Simulation summary

When polar orthorhombic (Pca21) ZrO2 with Sc on 6.25% of the cation sites, compensating vacancies on 1.56% of the O sites and uncompensated vacancies on 3.12% of the O sites (stress-free, one quasi-random Zr30Sc2O61 cell) is calculated with r2SCAN+rVV10 (remark: not checked against measurements), the computed energy band gap (counting any defect levels) is 1.4 eV.

When Ca-doped wurtzite ZnS with Ca on 4.17% of cation sites (cell and ions relaxed to zero stress, single Zn46Ca2S48 SQS cell) is calculated with DFT-HSE06 (remark: this method missed its lab check), the computed energy band gap (counting any defect levels) is 3.4 eV.

When polar orthorhombic Hf0.5Zr0.5O2 (space group 29) with cation-site Zn at 3.12% and compensating O vacancies on 1.56% of the O sublattice ((111)-oriented film at +2% biaxial strain, single Zr16Hf15ZnO63 special quasirandom structure) is calculated with DFT (LDA) (remark: not checked against measurements), the computed energy band gap (counting any defect levels) is 3.5 eV.

When Ca and Ti co-doped wurtzite AlN (8.33% and 8.33% of cation sites, respectively) ((0001) thin film, -2% epitaxial strain, one Al40Ca4Ti4N48 SQS supercell, lowest unconstrained path found for ferroelectric switching of 48 f.u.) is calculated with HSE06 on r2SCAN+rVV10 geometries, the computed energy band gap (at the transition state) is 3.0 eV.

We ran r2SCAN+rVV10 on polar orthorhombic (Pca21) HfO2 with N on 3.12% of the anion sites and compensating vacancies on 1.56% of the O sites ((111) film at +2% biaxial strain, Hf32O61N2 cell) (remark: not checked against measurements) and found that its computed energy band gap (counting any defect levels) is 3.8 eV.

We ran DFT-r2SCAN on zinc blende AlN with In on 4.17% of the cation sites and Lu on 4.17% of the cation sites (stress-free, one quasi-random Al44In2Lu2N48 cell) (remark: the same calculation in HSE06 missed its lab check) and found that its computed energy band gap (counting any defect levels) is 3.7 eV.

We ran HSE06 on r2SCAN+rVV10 geometries on a bilayer of H-WSeTe (Se-W-Te from the bottom) in AbA CbC stacking (stacking listed bottom to top, anions in uppercase) (remark: not checked against measurements) and found that its computed energy band gap is 1.1 eV.

We ran r2SCAN+rVV10 on zinc-blende-type AlN alloyed with Ga and Gd at cation fractions of 4.17% and 4.17%, respectively (cell and ions relaxed to zero stress, single Al44Ga2Gd2N48 SQS cell) (remark: the same calculation in HSE06 missed its lab check; 4f levels left out) and found that its computed energy band gap (counting any defect levels) is 3.6 eV.